First-principles data

| Formula | Symmetry | Method | Remark | top zone-centre optical mode [cm^-1] |
|---|---|---|---|---|
| CsKLi2S4Zr | P2 | PET-OMAD-S (machine-learned potential) | without LO-TO splitting | 454 |
| In2AlNAs2 | P3m1 | DFT (PBEsol) | without LO-TO splitting | 498 |
| La2CuSbS5 | Ima2 | DFT (PBEsol) | without LO-TO splitting | 357 |
| BBaFO3Zn | P-6 | DFT (PBEsol) | without LO-TO splitting | 1240 |